Computed values

DFT (PBE) run on BaCaZr₂O₆ (I4̄2m) finished: ΔHf = -3.25 eV per atom
DFT (PBEsol) run on ZrTiSi₂ (Pmc2₁) finished: ΔHf = -0.90 eV per atom
r2SCAN meta-GGA run on Lu₂InGaO₆ (P6̄m2) (remark: doubtful: it includes the strain energy of another functional's geometry) finished: ΔHf = -2.99 eV per atom
LAK run on KAsGeO (R3m) (remark: doubtful: it includes the strain energy of another functional's geometry) finished: ΔHf = -0.46 eV per atom
PET-OMat-S (machine-learned potential) run on AgCu₂AuSn₂ (I4mm) finished: ΔHf = -0.04 eV per atom
DFT (PBE) run on AuCuIn₈ (C222) (remark: doubtful: it includes the strain energy of another functional's geometry) finished: ΔHf = 0.01 eV per atom
PBE+D3(BJ) run on WMoS₂Se₂ (P6̄m2) finished: ΔHf = -0.78 eV per atom
DFT (PBE) run on MoReSe₄ (P6̄m2) (remark: doubtful: it includes the strain energy of another functional's geometry) finished: ΔHf = -0.37 eV per atom
DFT (PBEsol) run on wurtzite AlN finished: ΔHf = -1.52 eV per atom [observed: formation enthalpy -318.4 kJ/mol (wurtzite, 300 K)]
RPBE run on SrCdPCl (Pmm2) finished: ΔHf = -0.96 eV per atom
DFT (PBE) run on Li2NbBiO6 (R3) (remark: doubtful: it includes the strain energy of another functional's geometry) finished: ΔHf = -1.78 eV per atom
DFT (PBE) run on Tl₂PbSnI₆ (P4/mmm) finished: ΔHf = -0.62 eV per atom
SevenNet-l3i5+D3(BJ) (machine-learned potential) run on SnSiS₄ (P4̄m2) finished: ΔHf = -0.50 eV per atom
r2SCAN meta-GGA run on PdCu₅Sn₂ (Pm) finished: ΔHf = -0.08 eV per atom
DFT-LDA run on Cs₂CaH₂Cl₂ (P4/mmm) (remark: doubtful: it includes the strain energy of another functional's geometry) finished: ΔHf = -1.43 eV per atom
MS2 run on LuNbO₄ (P4̄m2) (remark: doubtful: it includes the strain energy of another functional's geometry) finished: ΔHf = -3.02 eV per atom